Calculated properties

Q: What does HSE06 give for an atomically thin sheet of AlCl3 [C2/m, monoclinic] (N = 2 layers)?
A: The E$_{vac}$ − E$_{CBM}$ is 2.02 eV.

Task: estimate the LDA result for the (11-20) surface of Hg5S3Se2 [R3m] (6.4 Å film).
Answer: E$_{vac}$ − E$_{CBM}$ 4.66 eV

Task: estimate the PBEsol result for monoclinic Al$_2$Si$_2$O$_7$(001) surface [C2/c] (8.8 Å thick film).
Answer: E$_{vac}$ − E$_{CBM}$ 2.21 eV

Task: estimate the PBEsol result for beta-AlGaO$_3$(100) surface [C2/m] (17.7 Å thick film).
Answer: E$_{vac}$ − E$_{CBM}$ 4.06 eV